First-principles data

Q: What does r2SCAN+rVV10 with HSE06 band edges give for BaS (100) on an AlN (10-10) substrate?
A: The valence-band offset (BaS minus AlN) is 0.502 eV and the conduction-band offset (BaS minus AlN) is -2.08 eV.

Task: estimate the r2SCAN+rVV10 with HSE06 band edges result for c-BN (110) on a monoclinic HfZrO4 (102) [ferroelectric hafnia (210)] substrate, lattice match 3.
Answer: valence-band offset (BN minus HfZrO4) 1.96 eV and conduction-band offset (BN minus HfZrO4) 2.03 eV

Q: What does r2SCAN+rVV10 with HSE06 band edges give for Fm-3m Na2S(110) on Fd-3m Ge(110), fit 3?
A: The valence-band offset (Na2S minus Ge) is -2.79 eV and the conduction-band offset (Na2S minus Ge) is 0.124 eV.

Task: estimate the r2SCAN+rVV10 with HSE06 band edges result for Pnnm FeP2(101) on P4mm BaTiO3(100).
Answer: valence-band offset (FeP2 minus BaTiO3) 1.98 eV and conduction-band offset (FeP2 minus BaTiO3) 0.311 eV